We ran HSE06 hybrid DFT on Er on the Hf site (ErHf) in t-hafnium oxide (chemical potentials referenced to the elemental phases) (remark: a hybrid suits this metal reservoir poorly; the guest's 4f shell is frozen; not checked against measurements) and found that its defect formation energy at the valence band maximum (q = +1) is 0.72 eV.

When K on the Al site (KAl) in aluminum antimonide (AlSb) (chemical potentials referenced to the elemental phases) is calculated with HSE06 hybrid DFT (remark: not converged with the cell's size; not checked against measurements), the defect formation energy at the valence band maximum (q = 0) is 2.93 eV.

We ran r2SCAN+rVV10 with HSE06 band edges on Cr on the Cd site (CrCd) in ordered Mg$_{0.75}$Cd$_{0.25}$Te in P$\bar{4}$3m (ordered alloy, under the most favorable growth conditions for the defect, Δμ_Cr = 0 eV and Δμ_Cd = -0.23 eV relative to the elemental phases) (remark: not checked against measurements) and found that its defect formation energy at the valence band maximum (q = +2) is 0.37 eV, its defect formation energy at the valence band maximum (q = +1) is 0.33 eV, its defect formation energy at the valence band maximum (q = 0) is 0.99 eV, its defect formation energy at the valence band maximum (q = -1) is 2.84 eV and its defect formation energy at mid-gap is 0.99 eV.

When P on the Pb site (PPb) in rock-salt lead selenide (best-case growth conditions for incorporation, μ_P = 0 eV and μ_Pb = -0.97 eV with the elemental standard states as zero) is calculated with r2SCAN+rVV10 with HSE06 band edges (remark: not checked against measurements), the defect formation energy at the valence band maximum (q = +1) is 0.93 eV, the defect formation energy at the valence band maximum (q = -1) is 2.90 eV and the defect formation energy at mid-gap is 1.29 eV.

When Mn on the Al site (MnAl) in ordered Ga$_{0.125}$Al$_{0.875}$N in Cm (ordered alloy, 4b site with 4 N nearest neighbors at an average distance of 1.89 Å, under the growth conditions most favorable for the defect, Δμ_Mn = -0.43 eV and Δμ_Al = -2.23 eV relative to the elemental phases) is calculated with r2SCAN with HSE06 band edges (remark: not checked against measurements), the defect formation energy at the valence band maximum (q = +2) is -1.42 eV, the defect formation energy at the valence band maximum (q = +1) is -0.30 eV, the defect formation energy at the valence band maximum (q = 0) is 1.41 eV, the defect formation energy at the valence band maximum (q = -1) is 4.06 eV, the defect formation energy at the valence band maximum (q = -2) is 10.07 eV and the defect formation energy at mid-gap is 1.41 eV.

When Ce on the B site (CeB) in boron nitride (BN) in F$\bar{4}$3m (best-case growth conditions for incorporation, μ_Ce = -2.07 eV and μ_B = -1.16 eV with the elemental standard states as zero) is calculated with r2SCAN with HSE06 band edges (remark: not converged with the cell's size; not checked against measurements), the defect formation energy at the valence band maximum (q = +1) is 10.26 eV, the defect formation energy at the valence band maximum (q = 0) is 14.17 eV and the defect formation energy at mid-gap is 13.16 eV.

When Co on Sr's site in cubic SrTiO3 in Pm-3m (with the pure elements as reservoirs) is calculated with HSE06 hybrid DFT (remark: not converged with the cell's size; a hybrid suits this metal reservoir poorly; not checked against measurements), the defect formation energy at the valence band maximum (q = +3) is 3.28 eV.

When Ta on Al's site in Al7BN8 in Cm (an ordered alloy, on the 4b site with 4 N neighbours at a mean 1.90 Å, with the pure elements as reservoirs) is calculated with HSE06 hybrid DFT (remark: a hybrid suits this metal reservoir poorly; not checked against measurements), the defect formation energy at the valence band maximum (q = -2) is 12.42 eV.

We ran r2SCAN with HSE06 band edges on Sb on the P site (SbP) in ordered In$_{0.5}$Al$_{0.5}$P in P$\bar{4}$m2 (best-case growth conditions for incorporation, μ_Sb = 0 eV and μ_P = -0.26 eV with the elemental standard states as zero) (remark: not converged with the cell's size; not checked against measurements) and found that its defect formation energy at the valence band maximum (q = +1) is 0.69 eV.

When the Au interstitial (Au$_\text{i}$) in ordered ZnSe$_{0.25}$S$_{0.75}$ in P$\bar{4}$3m (atomically ordered alloy, growth limit most favourable to defect formation, gold chemical potential of 0 eV measured from the element) is calculated with r2SCAN with HSE06 band edges (remark: a lower state may be missing; not checked against measurements), the defect formation energy at the valence band maximum (q = +2) is 1.56 eV, the defect formation energy at the valence band maximum (q = +1) is 0.88 eV, the defect formation energy at the valence band maximum (q = -1) is 6.16 eV and the defect formation energy at mid-gap is 2.40 eV.

We ran r2SCAN with HSE06 band edges on Mg on the Zn site (MgZn) in ordered inverse spinel zinc orthostannate in P4$_1$22 (Wyckoff site 4a, coordination number 6 with O ligands, mean distance 2.13 Å, optimal growth conditions for this dopant, elemental-referenced chemical potentials -4.95 eV (Mg) and -2.18 eV (Zn)) (remark: not checked against measurements) and found that its defect formation energy at the valence band maximum (q = 0) is -0.11 eV and its defect formation energy at mid-gap is -0.11 eV.

We ran r2SCAN+rVV10 with HSE06 band edges + a polaron self-interaction correction on Cu on the Bi site (CuBi) in alpha-bismuth selenide (best-case growth conditions for incorporation, μ_Cu = -0.31 eV and μ_Bi = -0.99 eV with the elemental standard states as zero) (remark: not checked against measurements) and found that its defect formation energy at the valence band maximum (q = -1) is 1.39 eV.